Computed values

harmonic transition-state theory on RPBE//rev-vdW-DF2 run on the reaction CHCHC(O)CHC* + O* → CCHC(O)CHC* + OH* on Ru(0001) finished: log10 k_fwd (s⁻¹ per site, unit coverages) at 200 °C = -1.3, log10 k_fwd (s⁻¹ per site, unit coverages) at 300 °C = 1.3, log10 k_fwd (s⁻¹ per site, unit coverages) at 400 °C = 3.1, common logarithm of the rate constant of the back reaction in s⁻¹ per site, at 300 °C and unit coverages = 4.4
harmonic transition-state theory on r2SCAN+rVV10//rev-vdW-DF2 run on decomposition of chemisorbed or physisorbed CH₃CHCH₃ to surface-bound CH₃CCH₃ and H on Ni/Si-terminated NiSi(111) (remark: the same calculation in rev-vdW-DF2 missed its lab check on barriers; the barrier may be too low, as DFT didn't follow the whole path) finished: decadic logarithm of the forward rate coefficient in s⁻¹ at 200 °C = -1.4, decadic logarithm of the forward rate coefficient in s⁻¹ at 300 °C = 1.1, decadic logarithm of the forward rate coefficient in s⁻¹ at 400 °C = 2.9, common logarithm of the rate constant of the back reaction in s⁻¹ per site, at 300 °C and unit coverages = 3.3